Simulation summary

Au3Ag2Sb (space group No. 65) by DFT-r2SCAN -> Im ε_inter at ħω = 3 eV 7.6, Im ε_inter at ħω = 5 eV 5.0
GaCo2Zr2 (space group No. 71) by DFT-r2SCAN -> Curie point 224 K, MFA critical temperature T_c 469 K, Curie–Weiss temperature 469 K, bandwidth of spin-wave excitations 572 meV
CuNi4Y2Ge3 (space group No. 115) by DFT-r2SCAN -> g(E_F) 0.64 per eV per atom
Na2OHCl (space group No. 11) by DFT-r2SCAN -> average QTAIM atomic volume of Na 9.0 Å3, average QTAIM atomic volume of O 20.0 Å3, average QTAIM atomic volume of H 3.0 Å3, average QTAIM atomic volume of Cl 34.3 Å3
Rh12Ca2Si7 (space group No. 174) by DFT-r2SCAN -> g(E_F) 0.46 per eV per atom
FeCo3O8 (space group No. 9) by r²SCAN+U -> effective electron mass at 13° to the ab-plane normal 3.3 m_e, electron effective mass at 13° from the a axis 5.0 m_e, electron effective mass along b 9.2 m_e
LaAg(SO4)2 (space group P-1) by GW (G₀W₀@r²SCAN) -> theoretical band gap 7.3 eV
Ru2MgO8 (space group No. 1), 99Ru nuclear gamma resonance (NGR) spectrum by r²SCAN+rVV10 -> site-averaged isomer shift δ_IS (rel. to Ru metal) 0.74 mm/s
Zn3Cs2SiAs4 (space group No. 21) by r²SCAN+rVV10 -> electron DOS mass m_de 0.52 m_e, CB effective density of states at 300 K 9.3e+18 cm⁻³, energy difference between the first and second conduction bands 0.97 eV, valence-band hole effective mass 0.59 m_e, hole DOS effective mass 1.2 m_e, 300 K effective density of valence-band states N_V 3.1e+19 cm⁻³
IrTl2K2O6 (space group No. 12) by DFT-r2SCAN -> transport spin polarisation -100 %
GaCuPd2 (space group No. 225) by DFT-r2SCAN -> g(E_F) 0.40 per eV per atom
Al2FeCa2Si3O13 (space group No. 11) by DFT-HSE06 -> maximum magnitude of the atomic-sphere moment μ(Fe) 4.00 Bohr magnetons, maximum magnitude of the atomic-sphere moment μ(O) 0.71 Bohr magnetons